Simulation summary

Task: estimate the RPBE//rev-vdW-DF2 result for CH₂C(O)CHC(CH)O* + O* -> CH₂C(O)CHC(C)O* + OH* on Rh (100) (remark: not checked against measurements).
Answer: reaction energy relative to isolated adsorbed species, without coadsorbate interactions -0.38 eV

Task: estimate the rev-vdW-DF2 result for the reaction cyclo[CCCHCHCHCH]* → CHCHCHCCCH* on Si-terminated hexagonal MoSi2(10-11) (remark: not checked against measurements).
Answer: reaction energy relative to isolated adsorbed species, without coadsorbate interactions 0.66 eV

Q: What does optB88-vdW//rev-vdW-DF2 give for the reaction Si3H8* → SiH3SiH2* + SiH3* on Si-terminated NiSi2(111) precovered with 1.7 PF3 per nm² (1.15 nm² cell) (remark: not checked against measurements; an adsorbed state may be short-lived)?
A: The reaction energy relative to isolated adsorbed species, without coadsorbate interactions is -1.10 eV.

Q: What does HSE06-D3(BJ)//r2SCAN+rVV10 give for the etch step F2(g) → 2 F (together on its neighbour Si), with the surface's Si-Si and Si-Ge parted, and Si-Ge formed (the first reaction of F2 near the Si-Si back bond of (*Ge)(*GeH)(*Si)SiH) on H/Si₀.₅Ge₀.₅(100)-(2×1) at a coverage of one H on each dimer atom (near the site: one Si that starts bonded to Si at 2.36, Si at 2.36, Si at 2.39 and Ge at 2.41 Å, 1.22 nm² cell) (remark: not checked against measurements; one random arrangement of the alloy)?
A: The product energy relative to the separated reactants is -5.76 eV.

Task: estimate the rev-vdW-DF2 result for Br transfer from adsorbed SiBrCH₃ to the Si/Ti-terminated C54-TiSi₂(131) surface (unit cell with a < b < c) to give SiCH₃* and Br* (remark: not checked against measurements).
Answer: reaction energy relative to isolated adsorbed species, without coadsorbate interactions -0.96 eV

Task: estimate the PBE0-D3(BJ) on r2SCAN+rVV10 geometries result for the reaction B-O + H2 → B-H + H-O of one molecule with one B-O bond in borosilicate glass (Si₃₀B₈O₇₂ model, Si:B = 15:4) (at one 1.36 Å bond picked as typical, with the attacked B bonded to 3 O, and the leaving O to 1 B and 1 Si at an angle of 149° to the bond) (remark: the same calculation in r2SCAN+rVV10 missed its lab check on reaction energies; the glass is a bond-switching model).
Answer: reaction energy relative to the gas-phase molecule and the pristine glass (negative = exothermic) 0.94 eV

Q: What does HSE06-D3(BJ)//r2SCAN+rVV10 give for the etch step SF4(g) → 3 F (each on 1 Si) + SF (on 1 N), with the surface's Si-N parted, and Si-N and Si-N formed (SF4 breaking its S-F bond) on pristine β-Si₃N₄(0001) (1.50 nm² cell) (remark: not checked against measurements; the surface is metastable, as it has a lower form)?
A: The product energy relative to the separated reactants is -8.25 eV.

Q: What does rev-vdW-DF2 give for the reaction of adsorbed 1-dimethylamino-2-propoxide with HCOOH* to form adsorbed 1-dimethylamino-2-propanol and HCOO* on Cu(111) (Hdmap: 1-dimethylamino-2-propanol, dmap: 1-dimethylamino-2-propoxide) (remark: not checked against measurements)?
A: The reaction energy relative to isolated adsorbed species, without coadsorbate interactions is -0.07 eV.

Task: estimate the rev-vdW-DF2 result for the reaction Ni(iPr-dad)2* → Ni(CH3CH(CH3)NCHCHNC(CH3)CH3)(iPr-dad)* + H* on Ni(111) (iPr-dad: 1,4-diisopropyl-1,4-diazabutadiene) (remark: this method puts whole depositions too far uphill; close to its periodic image, so may depend on the cell's size).
Answer: reaction energy relative to isolated adsorbed species, without coadsorbate interactions -0.85 eV

Q: What does optB88-vdW//rev-vdW-DF2 give for PF₃(a) → PF₂(a) + F(a) on the Si-terminated (110) face of Mo₅Si₃ (remark: not checked against measurements)?
A: The reaction energy relative to isolated adsorbed species, without coadsorbate interactions is -1.05 eV.

Q: What does rev-vdW-DF2 give for the reaction CF2C(O)O* → CFC(O)O* + F* on Ir(100) (remark: not checked against measurements)?
A: The reaction energy relative to isolated adsorbed species, without coadsorbate interactions is -0.58 eV.

Task: estimate the r2SCAN on r2SCAN+rVV10 geometries result for the reaction Si-O + H2 → Si-H + H-O of one molecule with one Si-O bond in a-La₂Si₂O₇ (lowest found in a search over such bonds) (remark: the same calculation in r2SCAN+rVV10 missed its lab check on reaction energies; a learned potential made the glass; the search is unsure in glasses with a metal).
Answer: reaction energy relative to the gas-phase molecule and the pristine glass (negative = exothermic) 0.50 eV

Q: What does rev-vdW-DF2//r2SCAN+rVV10 give for the reaction O-SiH3* + O → O-SiH2* + OH (hydrogen abstraction by a radical; following O-H* + SiH3(NiPr2) → O-SiH3* + HNiPr2; the grafted Si is bonded to one O of the surface) on (101)-oriented alpha-cristobalite SiO₂ with a silanol number of 4.9 OH/nm2 (all single silanols) (1.63 nm² cell) (remark: not checked against measurements)?
A: The E(separated products) − E(separated reactants) is -0.67 eV, the pre-desorption reaction energy E_rxn (vs. separated reactants) is -1.24 eV and the desorption energy of the gaseous byproduct is 0.56 eV.

Task: estimate the r2SCAN+rVV10 result for the etch step *NH2 + *NH → *N + NH3(g) (NH3 forming from NH2 and a neighbouring NH; once the site has reacted with 3 HBr) on bare AlN(101̄0) slab (0.93 nm² cell) (remark: not checked against measurements; other bonds change too; the initial surface may have a lower form).
Answer: reaction energy (to the separated products, at the best site found) 3.96 eV

Task: estimate the RPBE//rev-vdW-DF2 result for the reaction Ru(dmpd)2* + H* → Ru(dmpd)* + Hdmpd* on Ru(10-11) (Hdmpd: 2,4-dimethyl-1,3-pentadiene, dmpd: 2,4-dimethylpentadienyl) (remark: this method puts whole depositions too far uphill).
Answer: reaction energy relative to isolated adsorbed species, without coadsorbate interactions -2.60 eV

Task: estimate the RPBE//r2SCAN+rVV10 result for the reaction Cl(g) + H* → HCl(g) (abstraction by a radical) at a surface Ge atom on hydrogen-terminated Ge(110) surface (1.36 nm² cell) (remark: not checked against measurements).
Answer: energy of reaction between isolated reactants and isolated products -1.56 eV, pre-desorption reaction energy, from separated reactants to adsorbed products -1.56 eV and desorption energy E_des (gaseous product) 0.01 eV

Q: What does rev-vdW-DF2 give for the reaction Si3H8* → SiH3SiH2* + SiH3* on Co/Si-terminated CoSi(100) precovered with 1.9 (EtCp) per nm² (1.56 nm² cell) (remark: not checked against measurements; it may split as it lands)?
A: The reaction energy relative to isolated adsorbed species, without coadsorbate interactions is -1.02 eV.

Q: What does optB88-vdW//rev-vdW-DF2 give for the surface reaction of adsorbed Al(CH₃)₂ClI with adsorbed Cu, giving adsorbed Al(CH₃)ClI and Cu(CH₃), on the mixed Al/Cu-terminated (001) face of η2-CuAl with axes ordered b < c < a (remark: this method puts whole depositions too far uphill)?
A: The reaction energy relative to isolated adsorbed species, without coadsorbate interactions is -0.51 eV.

Q: What does r2SCAN+rVV10 give for the reaction Si-C + HBr → Si-Br + H-C of one molecule with one Si-C bond in amorphous SiOCN with 11% H (modelled as Si40O40N18C10H14) (at one 1.86 Å bond picked as typical, with the attacked Si bonded to 2 O, 1 N and 1 C, and the leaving C to 2 H and 2 Si at angles of 109°, 110° and 112° to the bond) (remark: this method missed its lab check on reaction energies; the glass is a bond-switching model)?
A: The reaction energy relative to the gas-phase molecule and the pristine glass (negative = exothermic) is -0.08 eV.

Task: estimate the r2SCAN+rVV10 result for the reaction Mg-O + HCl → Mg-Cl + H-O of one molecule with one Mg-O bond in a-MgSiO₃ (mean over 3 typical bonds) (remark: this method missed its lab check on reaction energies; a learned potential made the glass; the search is unsure in glasses with a metal; many such bonds gave no path; includes a settling of the glass itself; at some sites it includes a lasting rearrangement of the glass; at some sites it includes a settling of the glass itself).
Answer: reaction energy relative to the gas-phase molecule and the pristine glass (negative = exothermic) 0.21 eV

Q: What does optB88-vdW//rev-vdW-DF2 give for the reaction Si3H8* + Cl* → SiH3SiH2SiH2* + HCl* on Si-terminated PtSi(011) (axes b < a < c) precovered with 6.3 Cl per nm² (1.58 nm² cell) (remark: not checked against measurements; the layer rearranges into a higher form than its reference, and a lower one may exist)?
A: The reaction energy relative to isolated adsorbed species, without coadsorbate interactions is 0.52 eV.

Q: What does RPBE//rev-vdW-DF2 give for the reaction Cu(hfac)(cod)* → Cu(cyclo[CH2CH2CHCHCH2CHCHCH])(hfac)* + H* on Al/Cu-terminated θ-CuAl2(101) (cod: 1,5-cyclooctadiene, hfac: hexafluoroacetylacetonate) (remark: this method puts whole depositions too far uphill; a bond is so stretched that an adsorbate may be little more than its pieces)?
A: The reaction energy relative to isolated adsorbed species, without coadsorbate interactions is 0.46 eV.

Q: What does RPBE//rev-vdW-DF2 give for PtF* + H* → Pt* + HF* on Pt(111) (remark: this method puts whole depositions too far uphill)?
A: The reaction energy relative to isolated adsorbed species, without coadsorbate interactions is 0.33 eV.

Task: estimate the RPBE//rev-vdW-DF2 result for Si₃H₈* → SiH₃SiH₂* + SiH₃* on the (111) face of NiSi, Ni/Si-terminated, with 6.9 Cl nm⁻² preadsorbed (1.16 nm² cell) (remark: not checked against measurements; an adsorbed state may be short-lived).
Answer: reaction energy relative to isolated adsorbed species, without coadsorbate interactions -0.12 eV